{"compound": "Ca2Pd2Bi", "space_group": "Immm", "method": "r2SCAN", "unscreened Drude ħω_p [eV]": 3.76, "minimum unscreened plasma energy over polarizations [eV]": 0.65, "energy of the lowest plasmon mode [eV]": 10.88, "opaque-surface solar absorptance α_sol [%]": 48, "visible light transmission (VLT) through a 10 nm film [%]": 27, "width of the hyperbolic region [eV]": 1.03}
{"compound": "C12H28B10Si2", "space_group": "C2/m", "method": "r2SCAN+rVV10", "C–H nearest-neighbor distance [angstrom]": 1.09, "B–H nearest-neighbor distance [angstrom]": 1.18, "smallest carbon–carbon separation d_min [angstrom]": 1.21, "Si–C nearest-neighbor distance [angstrom]": 1.85}
{"compound": "Mg14CoCrO16", "space_group": "Pmmm", "method": "HSE06", "computed band gap [eV]": 0.0}
{"compound": "LaCu4Si2", "space_group": "Cmmm", "method": "r2SCAN", "La 5d contribution to N(EF) in states per eV per La atom": 0.49, "La 4f contribution to N(EF) in states per eV per La atom": 0.078, "Cu 3d contribution to N(EF) in states per eV per Cu atom": 0.091, "Si 3p contribution to N(EF) in states per eV per Si atom": 0.28}
{"compound": "BaRuZn3", "space_group": "Imma", "method": "r2SCAN", "plasma energy [eV]": 2.85, "RMS Fermi velocity [×10⁵ m/s]": 4.58, "ρλ [×10⁻¹⁶ Ω m²]": 29.6, "lowest Drude plasma frequency [eV]": 2.55, "largest principal value of ωp [eV]": 3.08, "product of bulk resistivity and mean free path (ρ0λ) along the optimal axis [×10⁻¹⁶ Ω m²]": 25.0}
{"compound": "CaMnSiO4(OH)", "space_group": "P212121", "method": "r2SCAN+U", "Curie point Tc [K]": 48, "mean-field ordering temperature [K]": 133, "Weiss temperature θW [K]": 133, "width of the magnon spectrum [meV]": 35, "spin-wave stiffness constant D [meV Å²]": 20, "exchange stiffness [pJ/m]": 0.35}
{"compound": "Fe6Ni5Ga", "space_group": "Immm", "method": "r2SCAN", "site-projected magnetic moment of Ga [μ_B]": -0.10}
{"compound": "Li5RhO5", "space_group": "C2/m", "method": "HSE06", "computed band gap [eV]": 0.0}
{"compound": "K2Sc2HfSe6", "space_group": "C2/m", "method": "r2SCAN+rVV10", "potassium electric field gradient (Vzz) [×10²¹ V/m²]": -1.83, "asymmetry parameter of the electric field gradient at K": 0.03, "magnitude of e²qQ/h at the K site [MHz]": 2.67, "highest pure quadrupole resonance frequency of potassium [MHz]": 1.33, "scandium electric field gradient (Vzz) [×10²¹ V/m²]": -0.25, "asymmetry parameter of the electric field gradient at Sc": 0.55}
{"compound": "Cs3Cr2Cl7", "space_group": "I4/mmm", "method": "r2SCAN+U+rVV10", "magnetisation μ0M [T]": 0.28, "spin polarization ratio at the Fermi level [%]": 100}
{"compound": "Na4Ce3ThS8", "space_group": "R-3m", "method": "r2SCAN", "average volume per atom [Å^3/atom]": 25}
{"compound": "K3Nb2S11", "space_group": "C2/c", "method": "r2SCAN+rVV10", "computed smallest direct band-gap energy Eg,dir [eV]": 1.69}
{"compound": "TiIr3Ga2", "space_group": "Cmmm", "system": "193Ir Mössbauer parameters", "method": "r2SCAN", "average Mössbauer isomer shift (IS) referenced to iridium metal [mm/s]": -0.32}
{"compound": "Pr7Pt3", "space_group": "P63mc", "method": "r2SCAN", "n(Pr 5d) per atom summed over filled states": 2.2, "centre of gravity of the occupied Pr 5d states with respect to the Fermi energy [eV]": -1.63, "n(Pt 5d) per atom summed over filled states": 8.9, "centre of gravity of the occupied Pt 5d states with respect to the Fermi energy [eV]": -3.55}
{"compound": "NaLiCr2Se4", "space_group": "Imma", "method": "r2SCAN", "Curie point Tc [K]": 167, "mean-field ordering temperature [K]": 292, "Weiss temperature θW [K]": 292, "width of the magnon spectrum [meV]": 79, "spin-wave stiffness constant D [meV Å²]": 71, "exchange stiffness [pJ/m]": 1.1}
{"compound": "AgMgUS4", "space_group": "Imma", "method": "r2SCAN", "E_f [eV/atom]": -1.3}